First-principles data

Crystal  Space group  Case  Theory  Remark  Result
Rh(111) with one Rh atom 2.2 Å below the surface replaced by Cl  -  -  BEEF-vdW on rescaled rev-vdW-DF2 geometries  the same calculation in rev-vdW-DF2 missed its lab check on pure metals  ΔE for host + HCl(g) → host with Cl replacing one Rh + ½ H2(g) + Rh(s) 3.50 eV; ΔE_seg (this site minus the equivalent site at 4.3 Å depth) -0.04 eV
the gas-phase dissociation IrHCl2 → IrCl2 + H  -  -  PBE0-D3(BJ)//ωB97X-D3(BJ)  not checked against measurements  bond cleavage energy at 0 K 2.70 eV
amorphous In-Ga-Zn-O (In:Ga:Zn = 1:1:4)  -  In atom (neighbours O at 2.08, 2.09, 2.13, 2.15 and 2.15 Å; nearest metal Zn at 2.88 Å; 4.83 Å from the defect) at an O vacancy (charge +1; the missing O was bonded to 1 In and 2 Zn; nearest metals Zn at 1.6 Å, Zn at 1.7 Å, Zn at 2.7 Å, In at 3.0 Å and In at 3.1 Å)  LAK on r2SCAN geometries  a learned potential made the glass; it may ionize in a larger cell; this form is never the stable one in HSE06  local s spin magnetization inside the PAW sphere 0.002 electrons; l = 1 projected spin population in the atom's PAW augmentation sphere 0.001 electrons; d contribution to the atomic spin moment inside the PAW sphere 0.000 electrons
osmium  P63/mmc  unsupported (0001) film with a thickness of 1.51 nm, made, [1-100] transport, 7 ML slab, 300 K  RPBE on rescaled r2SCAN geometries  not checked against measurements  ballistic electrical conductance per unit width with a rigid -0.2 eV shift of the Fermi level 25.2 G₀/nm; ballistic electrical conductance per unit width with a rigid -0.1 eV shift of the Fermi level 25.3 G₀/nm; ballistic electrical conductance per unit width with a rigid +0.1 eV shift of the Fermi level 26.7 G₀/nm; ballistic electrical conductance per unit width with a rigid +0.2 eV shift of the Fermi level 26.5 G₀/nm
gas-phase reaction Ta(NtBu)(OiPr)3 → Ta(NtBu)(OH)(OiPr)2 + propene  -  -  PBE0-D3(BJ)  not checked against measurements  ΔH‡ (298 K), one step 248.4 kJ mol⁻¹; one-step entropy change on activation at 298 K and 1 bar 18 J/(mol K)
boron monophosphide  F-43m  antiphase domain boundary on (110)  LDA on r2SCAN geometries  not checked against measurements  planar fault energy 550 mJ/m²
α-aluminum(III) oxide  R-3c  interstitial F atom (F_i), 1×10²⁰ cm⁻³ of defects in the -1 charge state, neglecting phonon-carrier scattering  HSE06 (partly with r2SCAN force constants) + T-matrix and Boltzmann transport  the same calculation in r2SCAN missed its lab check on dopants that give free carriers; the defect's scattering is probably a little low  mean phonon-defect scattering rate τ⁻¹ at 2 THz from the force-constant perturbation V_K alone 0.54 ns⁻¹; mean phonon-defect scattering rate τ⁻¹ at 3 THz from the force-constant perturbation V_K alone 2.7 ns⁻¹; mean phonon-defect scattering rate τ⁻¹ at 4 THz from the force-constant perturbation V_K alone 8.5 ns⁻¹; mean phonon-defect scattering rate τ⁻¹ at 6 THz from the force-constant perturbation V_K alone 71 ns⁻¹; mean phonon-defect scattering rate τ⁻¹ at 8 THz from the force-constant perturbation V_K alone 130 ns⁻¹; mean phonon-defect scattering rate τ⁻¹ at 12 THz from the force-constant perturbation V_K alone 160 ns⁻¹
zirconium(I) chloride  R-3m  -  DFT-r2SCAN  without dispersion, so weakly bound layers or chains may lie too far apart; the lattice has imaginary phonons at 295 K in one or more functionals  unit-cell parameter a referred to hexagonal axes 3.443 angstrom; hexagonal lattice constant c 27.533 angstrom
(2×1)-reconstructed Si0.5Ge0.5(100) with each dimer atom capped by a single H  -  surface Ge atom (bonded to H, 2 Ge and Si; level with the surface's top heavy atom)  HSE06 ΔSCF on r2SCAN+rVV10 geometries  one random arrangement of the alloy; a 3p hole stands in for the 3d one  germanium 3d5/2 ionisation energy referred to the vacuum level and calibrated against one measured line 33.91 eV; E_B(Ge 3d5/2) − E_B(substrate Ge 3d5/2) 0.22 eV
*CH3CH + *O → *CH2CH + *OH on Mo(321)  -  -  RPBE//rev-vdW-DF2  not checked against measurements  ΔE_rxn (species adsorbed separately) 0.07 eV
the gas-phase reaction SnCl4(OH2) → SnCl4 + H2O  -  -  a collision-limit estimate on CCSD(T)//PBE0-D3(BJ)  not checked against measurements; at the collision or kT/h limit  log10 of the upper limit to the high-pressure-limit rate constant (s⁻¹) at 200 °C 13.0
NbNiAs  Pnma  r2SCAN structure, axes b < a < c  LAK  -  specific Sharvin conductance, (111) plane 0.153 ×10¹⁵ S/m²